{"formula": "VPd3Cu2", "sg": "P4/mmm", "xc": "rMS-RPBEl", "remark": "doubtful: it includes the strain energy of another functional's geometry", "E_f [eV/atom]": -0.2}
{"formula": "Sr3Lu4O9", "sg": "R3", "case": "neutral Lu-on-Sr antisite (site 1 of 3), 32-atom cell", "xc": "PBEsol+D3(BJ)", "theoretical largest gap near EF [eV]": 2.863, "theoretical energy separation between the highest filled and lowest empty states [eV]": 0.000}